DFT results

r2SCAN+U run on cubic double perovskite CrO6ReSr2 finished: absorptive part of the interband relative permittivity at 0.5 eV = 1.3, absorptive part of the interband relative permittivity at 0.75 eV = 0.30, absorptive part of the interband relative permittivity at 1 eV = 0.10, absorptive part of the interband relative permittivity at 1.25 eV = 0.04, absorptive part of the interband relative permittivity at 1.5 eV = 0.01, absorptive part of the interband relative permittivity at 2 eV = 0.00
DFT (r2SCAN) run on tetragonal AgAl2Ni (space group P4/mmm) finished: absorptive part of the interband relative permittivity at 0.5 eV = 9.6, absorptive part of the interband relative permittivity at 0.75 eV = 4.3, absorptive part of the interband relative permittivity at 1 eV = 9.8, absorptive part of the interband relative permittivity at 1.25 eV = 8.9, absorptive part of the interband relative permittivity at 1.5 eV = 16, absorptive part of the interband relative permittivity at 2 eV = 17
r2SCAN+rVV10 run on Sn4As3Se (space group Cmmm) finished: absorptive part of the interband relative permittivity at 0.5 eV = 141, absorptive part of the interband relative permittivity at 0.75 eV = 36, absorptive part of the interband relative permittivity at 1 eV = 8.5, absorptive part of the interband relative permittivity at 1.25 eV = 7.0, absorptive part of the interband relative permittivity at 1.5 eV = 14, absorptive part of the interband relative permittivity at 2 eV = 47
DFT (r2SCAN) run on cubic MnSiV6 (space group Pm-3) finished: absorptive part of the interband relative permittivity at 3 eV = 20, absorptive part of the interband relative permittivity at 5 eV = 11
DFT (r2SCAN) run on orthorhombic Mo3W (space group Immm) finished: absorptive part of the interband relative permittivity at 3 eV = 24, absorptive part of the interband relative permittivity at 5 eV = 27
DFT (r2SCAN) run on tetragonal O2PbZr2 (space group I4/mmm) finished: absorptive part of the interband relative permittivity at 3 eV = 15, absorptive part of the interband relative permittivity at 5 eV = 6.3
DFT (r2SCAN) run on orthorhombic Rh5Ru (space group Cmmm) finished: absorptive part of the interband relative permittivity at 3 eV = 18, absorptive part of the interband relative permittivity at 5 eV = 3.9
DFT (r2SCAN) run on orthorhombic O4RuTi (space group Cmmm) finished: absorptive part of the interband relative permittivity at 3 eV = 7.7, absorptive part of the interband relative permittivity at 5 eV = 6.2
DFT (r2SCAN) run on rhombohedral Mg2Pd3Si2 (space group R3m) finished: absorptive part of the interband relative permittivity at 3 eV = 4.8, absorptive part of the interband relative permittivity at 5 eV = 8.1
DFT (r2SCAN) run on tetragonal La3Zr (space group I4/mmm) finished: absorptive part of the interband relative permittivity at 0.5 eV = 112, absorptive part of the interband relative permittivity at 0.75 eV = 84, absorptive part of the interband relative permittivity at 1 eV = 65, absorptive part of the interband relative permittivity at 1.25 eV = 45, absorptive part of the interband relative permittivity at 1.5 eV = 34, absorptive part of the interband relative permittivity at 2 eV = 24
DFT (r2SCAN) run on orthorhombic Nb3Si4Ti3 (space group Amm2) finished: absorptive part of the interband relative permittivity at 0.5 eV = 37, absorptive part of the interband relative permittivity at 0.75 eV = 45, absorptive part of the interband relative permittivity at 1 eV = 41, absorptive part of the interband relative permittivity at 1.25 eV = 34, absorptive part of the interband relative permittivity at 1.5 eV = 30, absorptive part of the interband relative permittivity at 2 eV = 19
DFT (r2SCAN) run on LaPtAu11 (space group C2/m) finished: absorptive part of the interband relative permittivity at 0.5 eV = 78, absorptive part of the interband relative permittivity at 0.75 eV = 54, absorptive part of the interband relative permittivity at 1 eV = 42, absorptive part of the interband relative permittivity at 1.25 eV = 32, absorptive part of the interband relative permittivity at 1.5 eV = 22, absorptive part of the interband relative permittivity at 2 eV = 17